Simulation summary

formula, symmetry, method, remark, magnetic moment per atom [Bohr magnetons per atom]
BiLaO2Cl2, "P21/m, #11", r2SCAN meta-GGA, -, 0.00
UPt3, P63/mmc, r2SCAN meta-GGA, -, 0.47
Th3N2Te2F2, P-3m1, r2SCAN meta-GGA, -, 0.00
CuCa2N2, "I4/mmm, #139", r2SCAN meta-GGA, the magnetic order is undecided, 0.19
RaO, "P63/mmc, #194", r2SCAN meta-GGA, -, 0.00
InHfB, "P-3m1, #164", r2SCAN meta-GGA, -, 0.00
La2CCl2, "Immm, #71", r²SCAN+rVV10, -, 0.09
LiCuO2, C2/m, r2SCAN meta-GGA, -, 0.00